crystal; space group; case; functional; remark; result
RuCo3(11-20); P-6m2; thickness t = 3.8 Å; optPBE-vdW; -; "density of states N(E) averaged over approximately E_F ± 0.2 eV 1.300 states/eV per atom; spin polarisation in the vicinity of the Fermi level -44.18 %; largest local magnetic moment (spin contribution) 1.803 μB"
CdHg5S2Se2Te2; C2; -; PBEsol; doubtful: it relaxed to a cell whose proportions differ from the given one's by over 8%; enthalpy of mixing ΔH_mix from the Imm2 end members Cd3SSeTe and Hg3SSeTe -7.024 meV per atom
Ta2Sn2S7Se; P3m1; neutral Ta-on-Sn antisite (site 2 of 2), 48-atom cell, from the pure elements; SevenNet-l3i5 (machine-learned potential); doubtful: it includes the strain energy of another functional's geometry; E_form -2.22 eV
Ta3W3Mo(11-20); R3m; thickness t = 6.8 Å; HSE06; -; density of states N(E) averaged over approximately E_F ± 0.2 eV 0.685 states/eV per atom